Computed values

AlRb5O4 (space group P2_1/c), temperature: 100 | Boltzmann equation in r2SCAN | directionally averaged lattice thermal conductivity κL at 100 K from the r2SCAN phonon BTE 1.17 W/mK | lowest directional κL at 100 K (r2SCAN, phonon BTE) 1.11 W/mK | max-to-min anisotropy ratio of the phonon thermal conductivity at 100 K from r²SCAN BTE calculations 1.11 | average relative linewidth ⟨Γ/ω⟩ at 100 K from the r2SCAN phonon Boltzmann equation 1.63 % | relative coherence contribution to the lattice thermal conductivity at 100 K (BTE, r2SCAN) 12.71 %
delafossite CuRhO2 (space group R-3m), temperature: 100 | Boltzmann equation in r2SCAN | directionally averaged lattice thermal conductivity κL at 100 K from the r2SCAN phonon BTE 385.46 W/mK | lowest directional κL at 100 K (r2SCAN, phonon BTE) 348.79 W/mK | max-to-min anisotropy ratio of the phonon thermal conductivity at 100 K from r²SCAN BTE calculations 1.16 | average relative linewidth ⟨Γ/ω⟩ at 100 K from the r2SCAN phonon Boltzmann equation 0.08 % | relative coherence contribution to the lattice thermal conductivity at 100 K (BTE, r2SCAN) 0.03 %